Calculated properties

Within transition-state theory on HSE06-D3(BJ)//r2SCAN+rVV10, the etch step F2(g) → F (on a further Si and a further Si) + F (on its neighbour Si), with the surface's Si-Si parted (the first reaction of F2 near the Ge-Si dimer bond of (*Si)2(*SiF)GeF; Ge in place of the reacting Si atom) on Si(100)-(2×1), with one F on each dimer atom (1.18 nm² cell) (remark: r2SCAN+rVV10 missed its lab check on barriers; another bond may react more easily) is found to have a log10 of the rate in s⁻¹ at which a free site reacts over the barrier with the gas at 1 Torr, 25 °C of -0.4, a log10 of the rate in s⁻¹ at which a free site reacts over the barrier with the gas at 1 Torr, 250 °C of 1.0 and a log10 of the rate in s⁻¹ at which a free site reacts over the barrier with the gas at 1 Torr, 600 °C of 1.9.

Within transition-state theory on RPBE//r2SCAN+rVV10, the reaction S-H* + MoO2Cl2 → S-MoO2Cl* + HCl (first ligand exchange) on Ge(100)-(2×1) with one SH and one H per dimer, all SH on the same side of the dimer row (lateral cell area of 1.28 nm²) (remark: r2SCAN+rVV10 missed its lab check on barriers) is found to have a decadic logarithm of the rate per available site in 1/s, from the gas phase over the barrier, at 1 Torr and 100 °C of -15.6, a decadic logarithm of the rate per available site in 1/s, from the gas phase over the barrier, at 1 Torr and 200 °C of -12.4, a decadic logarithm of the rate per available site in 1/s, from the gas phase over the barrier, at 1 Torr and 300 °C of -10.3 and a decadic logarithm of the rate per available site in 1/s, from the gas phase over the barrier, at 1 Torr and 400 °C of -8.7.

Within transition-state theory on r2SCAN+rVV10, the reaction Si3H8(g) → SiH(SiH3)2* + H* (dissociative adsorption) at neighbouring atoms of two dimers in one row (bare Ge and bare Ge) on clean Si(001)-2×1 (2.36 nm² cell) (remark: this method missed its lab check on barriers; a state with two lone dangling bonds may have a lower, spin-polarized form) is found to have a decadic logarithm of the rate per available site in 1/s, from the gas phase over the barrier, at 1 Torr and 400 °C of 1.7, a decadic logarithm of the rate per available site in 1/s, from the gas phase over the barrier, at 1 Torr and 600 °C of 1.4, a decadic logarithm of the rate per available site in 1/s, from the gas phase over the barrier, at 1 Torr and 800 °C of 1.4, a decadic logarithm of the rate per available site in 1/s, from the gas phase over the barrier, at 1 Torr and 1000 °C of 1.3, a log10[k(400 °C)/s⁻¹], starting from the adsorbed state of 8.7 and a log10[k(600 °C)/s⁻¹], starting from the adsorbed state of 9.5.

The reaction O-HfCl2(OH)* + H2O → O-HfCl(OH)2* + HCl (co-reactant's ligand exchange; following O-H* + HfCl4 → O-HfCl3* + HCl and then O-HfCl3* + H2O → O-HfCl2(OH)* + HCl; the grafted Hf is bonded to one O and one OH of the surface) on hydroxylated α-cristobalite SiO2(101) with 4.9 single silanols per nm² (lateral cell area of 1.63 nm²) was studied in transition-state theory on rev-vdW-DF2//r2SCAN+rVV10 (remark: r2SCAN+rVV10 missed its lab check on barriers; the products lie above the transition state), where its decadic logarithm of the rate per available site in 1/s, from the gas phase over the barrier, at 1 Torr and 100 °C equals 2.1, its decadic logarithm of the rate per available site in 1/s, from the gas phase over the barrier, at 1 Torr and 200 °C equals 2.2, its decadic logarithm of the rate per available site in 1/s, from the gas phase over the barrier, at 1 Torr and 300 °C equals 2.3, its decadic logarithm of the rate per available site in 1/s, from the gas phase over the barrier, at 1 Torr and 400 °C equals 2.4, its log10[k(100 °C)/s⁻¹], starting from the adsorbed state equals 2.6 and its log10[k(200 °C)/s⁻¹], starting from the adsorbed state equals 5.0.